Calculated properties

| Compound | System | Theory | Remark | ¹⁷O quadrupolar coupling constant C_Q [MHz] |
|---|---|---|---|---|
| underdense amorphous InGaZnO4 of density 5.24 g/cm³ | O atom (bonded to 2 Ga and 1 Zn at 1.84 to 1.98 Å), non-defective cell, melt-quench realization 2 | r²SCAN with semicore states | such values missed their lab check; a learned potential made the glass | 5.73 |